DFT results

[rev-vdW-DF2//r2SCAN+rVV10] α-SiO2 (cristobalite) (101) with 4.9 surface Si-H per nm², etch step (*O)3SiH + HF(g) + H2O(g) → (*O)2SiHF + *OH + H2O(g) (HF breaking the Si-O back bond, with H2O as the proton's relay), 1.63 nm² cell (remark: r2SCAN+rVV10 missed its lab check on barriers; a better way to the gas may need less): largest forward energy span between any two states of the reaction profile, including desorption = 0.91 eV
[BEEF-vdW on rev-vdW-DF2 geometries] pristine Rh(111), ordered monolayer of the thiol C6H5F9S (R-SH → RS* + ½ H2, R = 1H,1H,2H,2H-perfluorohexyl), 2.68 molecules per nm², 1 per cell (remark: this kind of calculation missed its lab check; such changes were mostly too negative): overlayer-induced change in work function ΔW = -0.14 eV